Computed values

crystal & symmetry & functional & result \\
\hline
Cu$_2$CdGeTeSe$_3$ & No. 8 & r2SCAN+rVV10 & effective hole mass parallel to b 0.37 m_0; m$_h$ at 8° to the (001) plane normal 0.63 m_0; hole band mass in a direction inclined at 8° to [100] 1.6 m_0 \\
C$_{18}$H$_{10}$Br$_2$N$_2$O$_4$ & No. 14 & r2SCAN+rVV10 & hole effective mass along the c axis 2.1 m_0; effective hole mass parallel to b 5.4 m_0 \\
Cr(Se$_2$O$_5$)(SeO$_4$) & No. 9 & DFT-r2SCAN & hole band mass in a direction inclined at 17° to [001] 4.2 m_0; m* of holes at 17° from the normal to (100) 8.3 m_0; effective hole mass parallel to b 12 m_0 \\
TlLaS$_2$ & No. 166 & r2SCAN+rVV10 & effective mass of holes in the a–b plane 0.60 m_0; hole effective mass along the c axis 0.30 m_0 \\
KAg(SO$_4$)$_2$ & No. 2 & DFT-r2SCAN & hole effective mass m$_h$* at 9° to the [110] axis 2.4 m_0; hole effective mass m$_h$* at 20° to the [1$\bar{1}$0] axis 7.0 m_0; hole band mass in a direction inclined at 12° to [001] 12 m_0 \\
CoPS & No. 29 & DFT-r2SCAN & m*$_h$,a 0.59 m_0; hole effective mass along the c axis 0.60 m_0; effective hole mass parallel to b 0.64 m_0 \\
Rb$_2$HfSi$_2$O$_7$ & No. 11 & DFT-r2SCAN & effective hole mass parallel to b 1.4 m_0; m*$_h$ (∥ [101]) 2.2 m_0; hole effective mass m$_h$* at 14° to the [10$\bar{1}$] axis 35 m_0 \\
TiMoF$_6$ & No. 12 & r2SCAN+U & effective hole mass parallel to b 8.9 m_0; out-of-plane hole effective mass (⊥ ab) 9.2 m_0 \\
Mg$_2$TaNi$_3$Sb$_3$ & No. 9 & DFT-r2SCAN & effective hole mass parallel to b 0.65 m_0; m* of holes at 4° from the normal to (100) 0.72 m_0; hole band mass in a direction inclined at 4° to [001] 0.83 m_0 \\
RaSrPb₂O₆ & #26 & DFT-r2SCAN & m*$_h$,a 1.8 m_0; hole effective mass along the c axis 1.9 m_0; effective hole mass parallel to b 2.4 m_0 \\
Y$_3$AsSe$_6$ & No. 36 & r2SCAN+rVV10 & m*$_h$,a 1.0 m_0; hole effective mass along the c axis 1.3 m_0; effective hole mass parallel to b 4.2 m_0 \\
CsK$_2$TcBr$_8$ & No. 10 & r2SCAN+rVV10 & m*$_h$,a 0.021 m_0; effective hole mass parallel to b 25 m_0; out-of-plane hole effective mass (⊥ ab) 46 m_0 \\